DFT results

We ran HSE06 hybrid DFT on the complex formed by a Zn atom occupying a Sn lattice site and a Ta atom occupying a Sn lattice site (Zn_{Sn}–Ta_{Sn}) in rutile tin dioxide (P42/mnm, #136) (most favourable atomic arrangement for each defect charge) (remark: the supercell may bias an open shell's anisotropy; not checked against measurements) and found that its lowest of the three principal elastic dipole components, charge +1, Fermi level pinned to the VBM (positive = lattice dilation) is -0.2 eV, its middle eigenvalue of the elastic dipole tensor, charge state +1, EF at the valence band maximum (positive for lattice expansion) is 0.5 eV and its highest elastic dipole principal value for the defect with charge +1, Fermi level at the top of the valence band (expansion positive) is 3.5 eV. When SiHCl3 adsorbed on θ-TaN(0001) terminated by a complete layer of NH at the sites of the next N (adsorbed as the whole molecule, 1.12 per square nanometre) is calculated with r2SCAN+rVV10 (remark: an idealized termination), the distortion energy of the surface on adsorption is 0.00 eV, the E(adsorbate in adsorbed geometry) − E(relaxed free adsorbate) is 0.00 eV, the interaction energy (E_int) of the distorted fragments, adsorbate and surface is -0.40 eV, the nonlocal dispersion contribution to the adsorption energy is -0.33 eV, the ΔZPE of adsorption is 0.01 eV and the highest harmonic vibrational frequency of the adsorbate is 2299 cm^-1. When gaseous Ta(CH3O)4(HCOO) is calculated with ωB97X-D3(BJ), the permanent electric dipole moment (μ) is 0.78 D. When a single interstitial Pt atom in a-Ti42Si8N50 (relaxation started from the biggest holes in the network, averaged over sites) is calculated with r2SCAN meta-GGA (remark: this method missed its lab check; a learned potential made the glass; the glass settled further at some sites; single hops understate the barrier to diffusion), the activation energy of the lowest-barrier elementary jump is 1.97 eV and the E_sol(TS) of the lowest-barrier hop, ref. bulk Pt is 1.31 eV. When the complex formed by an Y atom occupying a Hf lattice site and a Ti atom occupying a Hf lattice site (Y_{Hf}–Ti_{Hf}) in monoclinic hafnium oxide (charge 0, spin 1/2, about C1 symmetry, nucleus: Y with 7 O at 2.15 to 2.46 Å, part of the defect, 4.54 Å from the atom with the most spin) is calculated with r2SCAN on HSE06 geometries (remark: a lower, rearranged state exists; the isotropic part lacks core polarization), the ⁸⁹Y isotropic hyperfine coupling constant is -7.26 MHz and the Y-89 axial HFCC b (A∥ = a_iso + 2b) is -1.76 MHz. We ran HSE06 on r2SCAN geometries on an O atom (bonded to 2 Ga and 1 Zn; 3.37 Å from the defect) at an O vacancy holding two H (charge +2; as one H on metal and a hydroxyl; the missing O was bonded to 2 Ga and 1 Zn; nearest metals Ga at 1.9 Å, Ga at 1.9 Å, Ga at 2.9 Å, Zn at 3.0 Å and Zn at 3.3 Å) in amorphous Ga-Zn-O with Ga:Zn = 1:2 (remark: such values missed their lab check; a learned potential made the glass) and found that its ¹⁷O quadrupole coupling constant (C_Q) is 5.11 MHz. We ran r2SCAN meta-GGA on a single interstitial Zr atom in a-Ta75Si25 (relaxation started from the biggest holes in the network, averaged over sites) (remark: this method missed its lab check; a learned potential made the glass; other atoms move most in some hops; single hops understate the barrier to diffusion) and found that its activation energy of the lowest-barrier elementary jump is 2.52 eV and its E_sol(TS) of the lowest-barrier hop, ref. bulk Zr is 4.15 eV. We ran HSE06 on r2SCAN geometries on an H atom (neighbours Ga at 1.56 Å (which has 3 O), Ga at 2.06 Å (4 O); nearest O at 2.38 and 2.54 Å) at an O vacancy with one H 3.7 Å away (charge 0; as H on metal; the missing O was bonded to 3 Ga; the metals nearest to the vacant site are Ga at 1.8 Å, Ga at 1.9 Å, In at 2.7 Å, Ga at 2.9 Å and Ga at 3.8 Å) in amorphous In-Ga oxide (In:Ga = 1:2) (remark: a learned potential made the glass; this form is never the stable one in HSE06) and found that its local s spin magnetization inside the PAW sphere is 0.002 electrons.